DFT results

EuIr2Ge2 (space group I4/mmm, #139), in the CaIr2Ge2 lattice
functional: r2SCAN meta-GGA
softest optical mode frequency at q = 0 (negative if unstable): 105.5 cm-1

Bi2S3 (space group R-3c), -0.8% uniaxial strain along [0001]
functional: rSCAN
strain energy per atom: 0.165 meV per atom
uniaxial stress (+ tensile, − compressive): -0.237 GPa

KBaBO3 (space group C2/m, #12)
functional: r2SCAN meta-GGA
remark: doubtful
harmonic mean of the directional hole effective masses: 3.757 mₑ

YGe3 (space group Pm-3m, #221)
functional: DFT (PBEsol)
electronic DOS in a window of about ±0.2 eV centered on the Fermi energy: 0.510 states/eV per atom
VRH shear modulus G: 33.04 GPa
E_VRH: 87.29 GPa
c11: 108.5 GPa
c12: 67.70 GPa
c44: 45.61 GPa